1. a-InGaZnO (In:Ga:Zn = 3:1:1), O atom (bonded to 3 In and 1 Ga; 3.48 Å from the defect) at interstitial H (charge -1; as a hydroxyl; nearest metals Ga at 2.4 Å, Zn at 2.5 Å, In at 2.6 Å, In at 2.8 Å and In at 2.9 Å): r2SCAN (remark: such values missed their lab check; a learned potential made the glass; it may ionize in a larger cell; metals trap two of the electrons, and in HSE06 such forms are almost never as stable as charge +1; includes a lasting rearrangement of the glass; the sign means little, as η is near 1) quadrupole coupling C_Q of ¹⁷O -1.57 MHz, field-gradient asymmetry η 0.94
2. interstitial Ga in amorphous TiB2, initial guess: largest voids, structure relaxed, mean across sites: RPBE on r²SCAN geometries (remark: the same calculation in r2SCAN missed its lab check; a learned potential made the glass; other atoms move most in some hops; the glass settled further at some sites; an estimate, as the glass settled further at some sites; single hops understate the barrier to diffusion) solution energy at the easiest hop's saddle (against bulk Ga) 2.24 eV
3. elementary step *SiHBr2 → *SiBr2 + *H on tetragonal-phase MoSi2(110) with mixed Mo/Si termination: harmonic transition-state theory on rev-vdW-DF2 (remark: this method missed its lab check on barriers) log10 of the forward rate constant in s⁻¹ (200 °C) 6.7, log10 of the forward rate constant in s⁻¹ (300 °C) 7.8, log10 of the forward rate constant in s⁻¹ (400 °C) 8.7, log10 of the backward rate constant in s⁻¹ (300 °C, per site at unit coverages) 6.7
4. CH3CH2I adsorbed on the Mo(110) surface with 2.3 preadsorbed acetylacetonate ligands per nm², 1.75 nm² cell, acac: acetylacetonate: r²SCAN+rVV10//rev-vdW-DF2 (remark: the same calculation in rev-vdW-DF2 missed its lab check on clean surfaces; the layer has a lower arrangement that the search missed) adsorption energy (negative if bound) -1.11 eV
5. free-standing ZrO2 slab (parent phase: polar orthorhombic Pca21, orientation: (001), cation layers: 6), Ps ∥ c, 1×2, 2 OH⁻ added on the face the polarization points toward and 2 H⁺ on the opposite face, 1 Al for Zr with 1 F for O per 53 Å² cell, dopants in the first cation layer at the face the polarization points toward: PBEsol on r²SCAN+rVV10 geometries (remark: not checked against measurements) solution energy (taking up corundum and HF and giving off monoclinic ZrO2 and H2O) -1.047 eV per Al
6. YAG (Y3Al5O12) in Ia-3d, Ce on Al's site, on the 16a site with 6 O neighbours at a mean 1.92 Å: DD-RSH-CAM (remark: less sure for a partly filled d or f shell; the carriers may be the host's own; a charge may not be stable; the host's gap may be too wide; not checked against measurements) transition level above valence band (0/-1) 7.44 eV, transition level below conduction band (0/-1) 0.64 eV
7. gaseous Ta(NtBu)(OH), name: (tert-butylimido)(hydroxo)tantalum: binary-encounter-Bethe (BEB) theory on G0W0 levels//ωB97X-D3(BJ) (remark: not checked against measurements; spin-contaminated) total electron-impact ionization cross section at 50 eV 21.3 Å², total electron-impact ionization cross section at 70 eV 22.2 Å², total electron-impact ionization cross section at 100 eV 21.4 Å², total electron-impact ionization cross section at 200 eV 16.8 Å², total electron-impact ionization cross section at 500 eV 9.83 Å², total electron-impact ionization cross section at 1000 eV 5.95 Å²
8. a-InGaZnO (In:Ga:Zn = 1:2:1), Zn atom (bonded to 4 O; 3.97 Å from the defect) at an O vacancy (charge 0; the missing O was bonded to 2 Ga and 1 Zn; nearest metals Zn at 1.6 Å, Ga at 1.7 Å, Ga at 2.3 Å, Ga at 2.8 Å and Zn at 3.7 Å): r2SCAN (remark: not checked against measurements; a learned potential made the glass; with the core hole its sign may differ) initial-state Zn 1s binding-energy shift (relative to its element's mean in the defect-free film) 0.28 eV, initial-state Zn 1s binding-energy shift (relative to the same atom without the defect) 0.00 eV